{"formula": "AlPO4", "sg": "I-4", "xc": "GW (G0W0@PBE)", "computed band-gap energy [eV]": 8.96, "experimental value": "AlPO4 (phase not stated): optical gap 8.1 eV"}
{"formula": "Cr4S3Se3", "sg": "R3", "case": "under uniaxial strain of +1.6% in the [0001] direction, other dimensions fixed", "xc": "PBE", "magnetic moment [μ_B/atom]": 0.00}
{"formula": "zinc-blende AlP", "sg": "F-43m", "case": "+2.4% uniaxial strain along [110]", "xc": "GW (G0W0@PBE)", "computed band-gap energy [eV]": 2.20, "experimental value": "unstrained AlP (zincblende, F-43m): band gap 2.43 eV (300 K, indirect)"}
{"formula": "SrHfSb2Te2", "sg": "P4mm", "case": "-1.5% (100) biaxial strain", "xc": "PET-OMAD-S+D3(BJ) (machine-learned potential)", "min. optical phonon freq. at Γ (imag. as negative) [cm-1]": 60.90}
{"formula": "Pt (platinum)", "xc": "PBE", "compression modulus [GPa]": 251, "experimental value": "bulk modulus 275.3 GPa"}
{"formula": "Hf2TiS3Se3", "case": "sheet, +3% biaxial strain in its plane", "xc": "PBE", "E_strained − E_unstrained [meV atom⁻¹]": 17.35, "average in-plane stress σ_2D (+ tensile, − compressive) [N/m]": 2.352}
{"formula": "K3TeF", "sg": "Pm-3m", "case": "+1.2% (001) biaxial strain", "xc": "PBEsol", "ρ_calc [g cm⁻³]": 3.022, "average nearest-neighbor distance [angstrom]": 2.836, "shortest F–X distance (X in the first shell) [angstrom]": 2.596, "distance from fluorine to the furthest atom in its first coordination sphere [angstrom]": 2.642, "perpendicular strain ε_⊥ along the (001) normal [%]": -0.559}
{"formula": "TiVO4", "sg": "I-4m2", "case": "F222 before optimization", "xc": "r2SCAN+D3(BJ)-ATM", "average DOS within approximately ±0.2 eV of the Fermi level [states/eV per atom]": 0.549, "spin polarization near the Fermi level [%]": 99.99, "largest single-site spin moment (m_max) [μB]": 0.860}
{"formula": "HfZr3O8", "sg": "Amm2", "case": "+1% (010) biaxial strain", "xc": "rSCAN", "CBM effective mass [m0]": 0.90}
{"formula": "Ti2NbTa2C5", "sg": "R3m", "case": "under uniaxial strain of -3% in the [1-100] direction, other dimensions fixed", "xc": "PBEsol", "average nearest-neighbor distance [angstrom]": 2.145, "shortest C–X distance (X in the first shell) [angstrom]": 2.115, "distance from carbon to the furthest atom in its first coordination sphere [angstrom]": 2.207}
{"formula": "CdCoO3", "sg": "P4/mmm", "xc": "PBEsol", "average DOS within approximately ±0.2 eV of the Fermi level [states/eV per atom]": 0.580, "spin polarization near the Fermi level [%]": -71.97, "largest single-site spin moment (m_max) [μB]": 1.658}
{"formula": "GeSiO4", "sg": "P2_1/c", "case": "uniaxial [100] strain of -1%", "xc": "PBE", "lattice parameter along the a axis [angstrom]": 5.105, "cell length b [angstrom]": 4.374, "c-axis lattice parameter [angstrom]": 5.142, "ρ_calc [g cm⁻³]": 5.210, "average nearest-neighbor distance [angstrom]": 1.793, "shortest O–X distance (X in the first shell) [angstrom]": 1.761}
{"formula": "Al4PAs3", "sg": "Amm2", "xc": "LDA+SOC", "computed band-gap energy [eV]": 1.11}
{"formula": "Ti3Hf2C2N3", "sg": "R3m", "case": "-2.4% biaxial strain in the (0001) plane", "xc": "PET-OMat-S (machine-learned potential)", "E_strained − E_unstrained [meV atom⁻¹]": 21.55, "⟨σ_∥⟩ (tension positive) [GPa]": -13.69}
{"formula": "MoSSe", "case": "nanosheet, in-plane strain: -1%, biaxial", "xc": "PBEsol", "min. optical phonon freq. at Γ (imag. as negative) [cm-1]": 133.3}
{"formula": "CuInAsCl", "sg": "R3m", "case": "lattice fixed to that of CuGaAsCl", "xc": "PBE+D3(BJ)", "average nearest-neighbor distance [angstrom]": 2.497, "mean distance between the indium site and the 4 closest atoms [angstrom]": 2.687}
{"formula": "Si6C5Ge", "sg": "Cm", "xc": "PET-OMAD-S (machine-learned potential)", "atomic volume [Å³ per atom]": 11.8}
{"formula": "Cu3S2Se", "sg": "P-6m2", "case": "uniaxial [0001] strain of +2.4%", "xc": "PBEsol", "average DOS within approximately ±0.4 eV of the Fermi level [states/eV per atom]": 0.302, "E_strained − E_unstrained [meV atom⁻¹]": 3.728}
{"formula": "ScGa2N3", "sg": "Imm2", "xc": "HSE06", "computed band-gap energy [eV]": 3.68}
{"formula": "ScGaN2", "sg": "Imma", "xc": "PET-OMAD-S (machine-learned potential)", "atomic volume [Å³ per atom]": 10.4}
{"formula": "Ru3RhCo2Al6", "sg": "Cm", "case": "-1.2% (001) biaxial strain", "xc": "PBEsol", "lattice parameter along the a axis [angstrom]": 8.208, "cell length b [angstrom]": 5.775, "c-axis lattice parameter [angstrom]": 6.604, "ρ_calc [g cm⁻³]": 7.668, "average nearest-neighbor distance [angstrom]": 2.489, "shortest Co–X distance (X in the first shell) [angstrom]": 2.492}
{"formula": "L10 NiPd", "case": "+3.6% shear deformation between [100] and [001]", "xc": "PBE", "magnetic moment [μ_B/atom]": 0.52}
{"formula": "Ti5C2N3", "sg": "R-3m", "xc": "PET-MAD-S 1.6 (machine-learned potential)", "formation energy from the elements [eV/atom]": -1.66}
{"formula": "SrRu2As2", "sg": "I4/mmm", "xc": "PBEsol", "remark": "without LO-TO splitting", "highest-frequency Γ mode without LO–TO splitting [cm-1]": 280}